Relaxed structures from a DFT study of atomic H adsorbed on Al-terminated Al3Ta(110) precovered with 10.0 C per nm²

They can include metastable forms and reference structures, such as a clean host or a free molecule. Learned potentials proposed many of the starting structures, and made any amorphous part.

A slab (Al66C14Ta18), relaxed in rev-vdW-DF2 with the first 48 atoms held:
98
Lattice="10.8783 0 0 -2.7196 12.8247 0 0 0 22.5" pbc="T T F"
Al 1.36 2.138 6
Al 4.079 2.138 6
Al 6.799 2.138 6
Al 9.518 2.138 6
Al -1.36 6.412 6
Al 1.36 6.412 6
Al 4.079 6.412 6
Al 6.799 6.412 6
Al -1.36 10.687 6
Al 1.36 10.687 6
Al 4.079 10.687 6
Al 6.799 10.687 6
Al 0 0 7.36
Ta 2.72 0 7.36
Al 5.439 0 7.36
Ta 8.159 0 7.36
Ta 0 4.275 7.36
Al 2.72 4.275 7.36
Ta 5.439 4.275 7.36
Al 8.159 4.275 7.36
Al 0 8.55 7.36
Ta 2.72 8.55 7.36
Al 5.439 8.55 7.36
Ta 8.159 8.55 7.36
Al 1.36 2.138 8.72
Al 4.079 2.138 8.72
Al 6.799 2.138 8.72
Al 9.518 2.138 8.72
Al -1.36 6.412 8.72
Al 1.36 6.412 8.72
Al 4.079 6.412 8.72
Al 6.799 6.412 8.72
Al -1.36 10.687 8.72
Al 1.36 10.687 8.72
Al 4.079 10.687 8.72
Al 6.799 10.687 8.72
Ta 0 0 10.079
Al 2.72 0 10.079
Ta 5.439 0 10.079
Al 8.159 0 10.079
Al 0 4.275 10.079
Ta 2.72 4.275 10.079
Al 5.439 4.275 10.079
Ta 8.159 4.275 10.079
Ta 0 8.55 10.079
Al 2.72 8.55 10.079
Ta 5.439 8.55 10.079
Al 8.159 8.55 10.079
Al 4.125 2.194 11.227
Al 6.758 2.133 11.308
Al 9.487 2.087 11.308
Al 1.224 2.159 11.271
Al 9.528 6.339 11.395
Al 6.813 6.365 11.35
Al 4.051 10.732 11.384
Al 1.426 6.329 11.547
Al 6.831 10.675 11.464
Al 4.182 6.424 11.577
Al -1.353 10.662 11.584
Al 1.425 10.745 11.579
Ta 2.694 0.447 12.75
Al 8.119 3.798 12.817
Ta -0.068 4.211 12.822
Ta 8.136 8.324 12.784
Ta 2.711 8.562 12.827
Al 0.073 0.052 12.898
Ta 8.084 0.308 12.941
Al 2.634 3.707 12.894
Ta 5.438 4.044 12.887
C 5.351 10.997 12.882
Al -0.043 8.421 12.955
Al 5.397 0.423 13.063
Al 5.522 9.009 13.164
C 1.303 2.072 13.365
C 6.726 2.114 13.437
C -1.161 6.695 13.412
C -1.048 11.674 13.423
C 1.585 5.353 13.497
C 2.02 10.332 13.632
C 4.264 7.387 13.775
Al 6.158 6.574 13.858
C 7.355 9.556 14.236
C 6.963 4.847 14.289
C 9.621 0.301 14.366
Al 3.334 5.722 14.401
Al 3.796 11.053 14.364
C 3.932 0.647 14.549
C 9.516 3.625 14.498
C 3.941 3.754 14.457
Al -1.601 10.11 14.463
Al 8.805 5.519 14.702
Al 0.461 6.514 14.698
Al 6.338 11.209 14.741
Al 0.727 11.479 14.68
Al -0.261 1.992 14.774
Al 2.513 2.136 15.085
Al 5.189 2.213 15.081
Al 7.567 3.067 15.18

A slab (Al66C14Ta18), relaxed in rev-vdW-DF2 with the first 48 atoms held:
98
Lattice="10.8783 0 0 -2.7196 12.8247 0 0 0 22.5" pbc="T T F"
Al 1.36 2.138 6
Al 4.079 2.138 6
Al 6.799 2.138 6
Al 9.518 2.138 6
Al -1.36 6.412 6
Al 1.36 6.412 6
Al 4.079 6.412 6
Al 6.799 6.412 6
Al -1.36 10.687 6
Al 1.36 10.687 6
Al 4.079 10.687 6
Al 6.799 10.687 6
Al 0 0 7.36
Ta 2.72 0 7.36
Al 5.439 0 7.36
Ta 8.159 0 7.36
Ta 0 4.275 7.36
Al 2.72 4.275 7.36
Ta 5.439 4.275 7.36
Al 8.159 4.275 7.36
Al 0 8.55 7.36
Ta 2.72 8.55 7.36
Al 5.439 8.55 7.36
Ta 8.159 8.55 7.36
Al 1.36 2.138 8.72
Al 4.079 2.138 8.72
Al 6.799 2.138 8.72
Al 9.518 2.138 8.72
Al -1.36 6.412 8.72
Al 1.36 6.412 8.72
Al 4.079 6.412 8.72
Al 6.799 6.412 8.72
Al -1.36 10.687 8.72
Al 1.36 10.687 8.72
Al 4.079 10.687 8.72
Al 6.799 10.687 8.72
Ta 0 0 10.079
Al 2.72 0 10.079
Ta 5.439 0 10.079
Al 8.159 0 10.079
Al 0 4.275 10.079
Ta 2.72 4.275 10.079
Al 5.439 4.275 10.079
Ta 8.159 4.275 10.079
Ta 0 8.55 10.079
Al 2.72 8.55 10.079
Ta 5.439 8.55 10.079
Al 8.159 8.55 10.079
Al 4.125 2.194 11.227
Al 6.758 2.133 11.308
Al 9.487 2.087 11.308
Al 1.224 2.16 11.27
Al 9.529 6.339 11.396
Al 6.814 6.365 11.35
Al 4.052 10.732 11.385
Al 1.427 6.329 11.548
Al 6.831 10.676 11.463
Al 4.182 6.423 11.577
Al -1.353 10.663 11.585
Al 1.425 10.744 11.578
Ta 2.693 0.446 12.749
Al 8.119 3.797 12.817
Ta -0.068 4.211 12.823
Ta 8.137 8.325 12.783
Ta 2.713 8.562 12.827
Al 0.073 0.055 12.9
Ta 8.085 0.308 12.941
Al 2.633 3.708 12.893
Ta 5.437 4.045 12.888
C 5.352 10.997 12.883
Al -0.042 8.422 12.955
Al 5.397 0.421 13.063
Al 5.522 9.008 13.161
C 1.302 2.071 13.365
C 6.725 2.114 13.437
C -1.162 6.696 13.413
C -1.048 11.675 13.424
C 1.583 5.351 13.5
C 2.02 10.331 13.631
C 4.265 7.384 13.773
Al 6.159 6.574 13.858
C 7.354 9.554 14.237
C 6.962 4.847 14.288
C 9.62 0.301 14.369
Al 3.331 5.722 14.403
Al 3.797 11.052 14.364
C 3.932 0.647 14.548
C 9.516 3.624 14.499
C 3.94 3.754 14.456
Al -1.602 10.11 14.463
Al 8.805 5.519 14.703
Al 0.459 6.515 14.698
Al 6.339 11.209 14.742
Al 0.729 11.48 14.679
Al -0.26 1.992 14.776
Al 2.514 2.137 15.084
Al 5.19 2.212 15.079
Al 7.567 3.068 15.181

A slab (Al66C14Ta18), relaxed in rev-vdW-DF2 with the first 48 atoms held:
98
Lattice="10.8783 0 0 -2.7196 12.8247 0 0 0 22.5" pbc="T T F"
Al 1.36 2.138 6
Al 4.079 2.138 6
Al 6.799 2.138 6
Al 9.518 2.138 6
Al -1.36 6.412 6
Al 1.36 6.412 6
Al 4.079 6.412 6
Al 6.799 6.412 6
Al -1.36 10.687 6
Al 1.36 10.687 6
Al 4.079 10.687 6
Al 6.799 10.687 6
Al 0 0 7.36
Ta 2.72 0 7.36
Al 5.439 0 7.36
Ta 8.159 0 7.36
Ta 0 4.275 7.36
Al 2.72 4.275 7.36
Ta 5.439 4.275 7.36
Al 8.159 4.275 7.36
Al 0 8.55 7.36
Ta 2.72 8.55 7.36
Al 5.439 8.55 7.36
Ta 8.159 8.55 7.36
Al 1.36 2.138 8.72
Al 4.079 2.138 8.72
Al 6.799 2.138 8.72
Al 9.518 2.138 8.72
Al -1.36 6.412 8.72
Al 1.36 6.412 8.72
Al 4.079 6.412 8.72
Al 6.799 6.412 8.72
Al -1.36 10.687 8.72
Al 1.36 10.687 8.72
Al 4.079 10.687 8.72
Al 6.799 10.687 8.72
Ta 0 0 10.079
Al 2.72 0 10.079
Ta 5.439 0 10.079
Al 8.159 0 10.079
Al 0 4.275 10.079
Ta 2.72 4.275 10.079
Al 5.439 4.275 10.079
Ta 8.159 4.275 10.079
Ta 0 8.55 10.079
Al 2.72 8.55 10.079
Ta 5.439 8.55 10.079
Al 8.159 8.55 10.079
Al 6.76 2.083 11.333
Al 4.215 10.726 11.332
Al 1.28 2.126 11.404
Al 4.062 2.126 11.412
Al 9.551 2.201 11.408
Al 4.168 6.343 11.355
Al -1.356 6.406 11.358
Al 6.852 6.396 11.397
Al 1.464 10.714 11.429
Al 1.413 6.372 11.468
Al 6.89 10.662 11.551
Al -1.253 10.806 11.561
Ta 8.173 0.115 12.812
Ta -0.193 4.46 12.788
Ta 2.982 8.46 12.808
Ta 8.216 8.482 12.802
Ta 5.305 4.208 12.935
Al 0.241 8.608 12.899
Al -2.574 12.809 12.856
Al 8.066 3.886 12.973
Al 2.432 3.801 13.15
C 7.246 2.001 13.292
C 1.592 7.113 13.399
C 1.739 10.066 13.361
Ta 2.849 0.8 13.522
C -0.993 11.76 13.504
C 7.276 10.089 13.691
Al 5.872 6.779 13.804
Al 3.052 11.545 13.786
Al 5.343 9.652 13.98
C 3.806 4.876 14.129
Al 5.507 1.614 14.222
C 9.817 0.754 14.307
Al 0.314 2.286 14.288
C 6.873 5.045 14.297
Al 8.573 6.172 14.262
C 4.375 7.982 14.28
C -1.231 8.145 14.311
C 4.868 11.542 14.362
C 4.459 0.005 14.483
Al 0.614 11.167 14.532
C -0.737 5.041 14.597
C 2.248 2.321 14.728
Al -1.824 10.195 14.734
Al 3.006 6.568 14.807
Al 0.295 6.699 14.864
Al 8.36 1.96 14.988
Al 6.74 11.704 14.988
Al 3.792 3.366 15.456
Al 6.405 3.717 15.753

A slab (Al66C14HTa18), relaxed in rev-vdW-DF2 with the first 48 atoms held:
99
Lattice="10.8783 0 0 -2.7196 12.8247 0 0 0 22.5" pbc="T T F"
Al 1.36 2.138 6
Al 4.079 2.138 6
Al 6.799 2.138 6
Al 9.518 2.138 6
Al -1.36 6.412 6
Al 1.36 6.412 6
Al 4.079 6.412 6
Al 6.799 6.412 6
Al -1.36 10.687 6
Al 1.36 10.687 6
Al 4.079 10.687 6
Al 6.799 10.687 6
Al 0 0 7.36
Ta 2.72 0 7.36
Al 5.439 0 7.36
Ta 8.159 0 7.36
Ta 0 4.275 7.36
Al 2.72 4.275 7.36
Ta 5.439 4.275 7.36
Al 8.159 4.275 7.36
Al 0 8.55 7.36
Ta 2.72 8.55 7.36
Al 5.439 8.55 7.36
Ta 8.159 8.55 7.36
Al 1.36 2.138 8.72
Al 4.079 2.138 8.72
Al 6.799 2.138 8.72
Al 9.518 2.138 8.72
Al -1.36 6.412 8.72
Al 1.36 6.412 8.72
Al 4.079 6.412 8.72
Al 6.799 6.412 8.72
Al -1.36 10.687 8.72
Al 1.36 10.687 8.72
Al 4.079 10.687 8.72
Al 6.799 10.687 8.72
Ta 0 0 10.079
Al 2.72 0 10.079
Ta 5.439 0 10.079
Al 8.159 0 10.079
Al 0 4.275 10.079
Ta 2.72 4.275 10.079
Al 5.439 4.275 10.079
Ta 8.159 4.275 10.079
Ta 0 8.55 10.079
Al 2.72 8.55 10.079
Ta 5.439 8.55 10.079
Al 8.159 8.55 10.079
Al 1.388 2.06 11.258
Al 9.373 2.09 11.317
Al 1.303 10.657 11.297
Al 4.138 10.732 11.333
Al 4.086 2.086 11.444
Al 6.76 2.17 11.438
Al -1.383 10.708 11.374
Al 6.767 6.41 11.457
Al 4.016 6.5 11.542
Al 9.495 6.483 11.504
Al 6.784 10.774 11.457
Al 1.309 6.241 11.578
Al 2.453 12.521 12.728
Al 10.642 0.317 12.808
Ta 0.096 3.841 12.81
Ta 5.346 4.215 12.774
Ta -0.311 12.778 12.785
Ta 5.23 12.805 12.766
Al 8.046 4.323 12.912
Ta 2.929 8.988 12.947
Al -0.005 8.566 12.957
Ta 8.18 8.862 12.998
C 1.379 2.226 13.262
Al 2.706 3.929 13.252
C -1.474 7.251 13.436
C -1.02 10.378 13.418
C 3.746 7.141 13.521
C 3.967 10.77 13.5
C 6.907 11.496 13.536
C 1.219 5.438 13.573
C 6.718 5.652 13.557
Al 5.567 7.179 13.874
Al 6.311 2.012 14.045
C 4.41 2.933 14.086
C 9.467 3.93 14.204
C 1.432 8.796 14.333
Al 5.723 10.086 14.292
Al 0.756 10.622 14.429
Al 2.08 6.912 14.51
C 6.834 8.496 14.534
Al 9.175 2.048 14.568
Al -0.587 5.781 14.592
Al -2.182 11.437 14.595
C 1.511 12.484 14.57
Al 7.907 6.772 14.763
C 7.595 0.775 14.996
Al 3.444 1.433 15.012
Al 3.476 12.136 14.984
Al 0.888 1.279 15.069
Al 6.449 12.401 15.446
H 5.511 10.957 15.877

A slab (Al66C14HTa18), relaxed in rev-vdW-DF2 with the first 48 atoms held:
99
Lattice="10.8783 0 0 -2.7196 12.8247 0 0 0 22.5" pbc="T T F"
Al 1.36 2.138 6
Al 4.079 2.138 6
Al 6.799 2.138 6
Al 9.518 2.138 6
Al -1.36 6.412 6
Al 1.36 6.412 6
Al 4.079 6.412 6
Al 6.799 6.412 6
Al -1.36 10.687 6
Al 1.36 10.687 6
Al 4.079 10.687 6
Al 6.799 10.687 6
Al 0 0 7.36
Ta 2.72 0 7.36
Al 5.439 0 7.36
Ta 8.159 0 7.36
Ta 0 4.275 7.36
Al 2.72 4.275 7.36
Ta 5.439 4.275 7.36
Al 8.159 4.275 7.36
Al 0 8.55 7.36
Ta 2.72 8.55 7.36
Al 5.439 8.55 7.36
Ta 8.159 8.55 7.36
Al 1.36 2.138 8.72
Al 4.079 2.138 8.72
Al 6.799 2.138 8.72
Al 9.518 2.138 8.72
Al -1.36 6.412 8.72
Al 1.36 6.412 8.72
Al 4.079 6.412 8.72
Al 6.799 6.412 8.72
Al -1.36 10.687 8.72
Al 1.36 10.687 8.72
Al 4.079 10.687 8.72
Al 6.799 10.687 8.72
Ta 0 0 10.079
Al 2.72 0 10.079
Ta 5.439 0 10.079
Al 8.159 0 10.079
Al 0 4.275 10.079
Ta 2.72 4.275 10.079
Al 5.439 4.275 10.079
Ta 8.159 4.275 10.079
Ta 0 8.55 10.079
Al 2.72 8.55 10.079
Ta 5.439 8.55 10.079
Al 8.159 8.55 10.079
Al 1.282 2.132 11.295
Al 6.737 2.145 11.268
Al 9.499 2.06 11.288
Al 4.039 2.192 11.28
Al 4.025 10.707 11.323
Al 6.851 6.393 11.356
Al -1.33 6.342 11.457
Al 4.201 6.439 11.543
Al -1.343 10.678 11.456
Al 6.805 10.717 11.472
Al 1.461 6.307 11.6
Al 1.374 10.823 11.667
Ta 2.66 0.335 12.69
Al 8.174 3.734 12.822
Ta 8.18 8.404 12.769
Ta 2.724 8.591 12.8
Ta 8.023 0.32 12.881
Ta 0.011 4.056 12.855
Ta 5.506 4.079 12.919
C 5.25 10.98 12.9
Al -0.011 8.577 12.958
Al 0.084 0.078 13.067
Al 5.533 8.998 13.087
Al 5.321 0.682 13.174
Al 2.633 3.418 13.268
C 6.744 2.208 13.38
C 1.143 2.043 13.451
C 1.581 5.231 13.489
C -1.167 6.9 13.479
C 4.291 7.426 13.726
C 1.884 10.206 13.797
Al 6.172 6.643 13.863
Al 3.643 11.173 14.116
C 7.007 4.938 14.255
Al 3.303 5.806 14.312
C 7.219 9.525 14.29
Al -1.826 10.28 14.338
C 9.43 0.294 14.39
C 4.098 3.998 14.438
C -1.12 12.052 14.379
C 9.474 3.655 14.523
Al 8.843 5.553 14.635
Al 0.531 6.553 14.591
C 3.963 0.728 14.698
Al 6.254 11.203 14.693
Al 0.816 11.603 14.696
Al 10.412 1.97 14.864
Al 7.402 3.14 15.174
Al 1.995 1.02 15.252
Al 4.908 2.397 15.303
H 4.693 10.966 15.549

A slab (Al66C14Ta18), relaxed in rev-vdW-DF2 with the first 48 atoms held:
98
Lattice="10.8783 0 0 -2.7196 12.8247 0 0 0 22.5" pbc="T T F"
Al 1.36 2.138 6
Al 4.079 2.138 6
Al 6.799 2.138 6
Al 9.518 2.138 6
Al -1.36 6.412 6
Al 1.36 6.412 6
Al 4.079 6.412 6
Al 6.799 6.412 6
Al -1.36 10.687 6
Al 1.36 10.687 6
Al 4.079 10.687 6
Al 6.799 10.687 6
Al 0 0 7.36
Ta 2.72 0 7.36
Al 5.439 0 7.36
Ta 8.159 0 7.36
Ta 0 4.275 7.36
Al 2.72 4.275 7.36
Ta 5.439 4.275 7.36
Al 8.159 4.275 7.36
Al 0 8.55 7.36
Ta 2.72 8.55 7.36
Al 5.439 8.55 7.36
Ta 8.159 8.55 7.36
Al 1.36 2.138 8.72
Al 4.079 2.138 8.72
Al 6.799 2.138 8.72
Al 9.518 2.138 8.72
Al -1.36 6.412 8.72
Al 1.36 6.412 8.72
Al 4.079 6.412 8.72
Al 6.799 6.412 8.72
Al -1.36 10.687 8.72
Al 1.36 10.687 8.72
Al 4.079 10.687 8.72
Al 6.799 10.687 8.72
Ta 0 0 10.079
Al 2.72 0 10.079
Ta 5.439 0 10.079
Al 8.159 0 10.079
Al 0 4.275 10.079
Ta 2.72 4.275 10.079
Al 5.439 4.275 10.079
Ta 8.159 4.275 10.079
Ta 0 8.55 10.079
Al 2.72 8.55 10.079
Ta 5.439 8.55 10.079
Al 8.159 8.55 10.079
Al 1.4 2.061 11.257
Al 9.376 2.092 11.315
Al 1.287 10.667 11.288
Al 4.146 10.722 11.3
Al 6.763 2.17 11.429
Al -1.388 10.707 11.39
Al 6.793 10.756 11.439
Al 4.096 2.063 11.454
Al 6.766 6.407 11.457
Al 4.017 6.494 11.533
Al 9.493 6.49 11.512
Al 1.307 6.236 11.583
Al 10.659 0.348 12.827
Ta 0.1 3.839 12.806
Ta 5.349 4.202 12.777
Al 2.503 12.393 12.79
Ta -0.293 12.771 12.78
Ta 5.267 12.8 12.767
Al 8.045 4.323 12.91
Ta 2.92 8.997 12.919
Al -0.018 8.584 12.971
Ta 8.159 8.884 13.023
C 1.381 2.218 13.259
Al 2.708 3.908 13.265
C -1.485 7.263 13.445
C -1.024 10.398 13.448
C 3.975 10.787 13.419
C 3.739 7.151 13.498
C 6.868 11.492 13.548
C 1.22 5.436 13.58
C 6.708 5.649 13.556
Al 5.557 7.18 13.86
Al 6.265 1.995 14.035
C 4.404 2.934 14.108
C 9.464 3.925 14.194
C 1.439 8.812 14.332
Al 5.677 10.088 14.326
Al 2.077 6.925 14.491
C 6.81 8.497 14.549
Al 0.762 10.634 14.463
Al 9.221 2.033 14.578
Al -0.599 5.778 14.581
Al -2.219 11.453 14.605
C 1.601 12.461 14.637
Al 7.893 6.773 14.763
C 7.607 0.813 14.889
Al 3.479 1.393 15.024
Al 0.919 1.265 15.075
Al 3.594 12.039 15.094
Al 6.319 12.344 15.562
